| crystal | space group | method | adhesion work on the Ni(001) surface (r2SCAN meta-GGA) [J/m²] | adhesion-to-cohesion ratio for contact with nickel (001) at the r²SCAN level |
|---|---|---|---|---|
| W6RuC7 | P63/mmc | DFT-r2SCAN | 5.90 | 1.15 |